At the r²SCAN level, P21/c ZrO$_2$ with 12.5% of the cations replaced by Ga and 12.5% by Nb (cell and ions relaxed to zero stress, single Zr$_{24}$Ga$_4$Nb$_4$O$_{64}$ SQS cell) (remark: not checked against measurements) shows a computed bandgap (counting any defect levels) of 3.45 eV.